crystal; symmetry; method; result
VFe2Pd8; #12; DFT (r2SCAN); "μ_V -1.98 Bohr magnetons; μ_Fe 3.45 Bohr magnetons"
Fr2KAmCl6; Fm-3m; r2SCAN+rVV10; μ_Am 5.71 Bohr magnetons
V10Co; #12; DFT (r2SCAN); μ_Co -0.83 Bohr magnetons
CaCoF6; #148; r2SCAN+U; μ_Co 0.89 Bohr magnetons
Cs3Y3PuO8; #166; r2SCAN+U; μ_Pu 3.57 Bohr magnetons
RbMn2PuI8; #147; r2SCAN+U; "μ_Mn 4.48 Bohr magnetons; μ_Pu 4.97 Bohr magnetons"
Mn2IBrCl2; #160; r2SCAN+U+rVV10; "μ_I -0.08 Bohr magnetons; μ_Br 0.07 Bohr magnetons"
YMnFe4; F-43m; DFT (r2SCAN); "μ_Y -0.34 Bohr magnetons; μ_Mn 3.93 Bohr magnetons; μ_Fe 2.67 Bohr magnetons"